Simulation summary

[optB86b-vdW] Y2AsN (P4/mmm, #123) (remark: doubtful: the cell and its end members may not have kept one structure): mixing enthalpy with respect to Fm-3m YN and Fm-3m YAs = 462.5 meV/atom
[DFT-HSE06] Y4AsN3 (Pm-3m, #221) (remark: doubtful: the cell and its end members may not have kept one structure): mixing enthalpy with respect to Fm-3m YN and Fm-3m YAs = 437.8 meV/atom